With RPBE//rev-vdW-DF2, we obtain for the elementary step COOH* → CO2* + H* on CO-covered Rh(211) with 5.6 preadsorbed CO per nm² (1.07 nm² cell) (remark: the barrier may be too high, as the path starts above the reactants' lowest state; it binds differently on the clean surface) an energy of the transition state less that on the clean surface, both relative to the gas of 0.65 eV.